Compound & Symmetry & Method & Mixing enthalpy with respect to R$\bar{3}$ RbAuC$_{2}$N$_{2}$ and R$\bar{3}$ RbAgC$_{2}$N$_{2}$ [meV/atom] \\
\hline
Rb3Ag2AuC6N6 & P-1 & DFT-PBE & -0.545 \\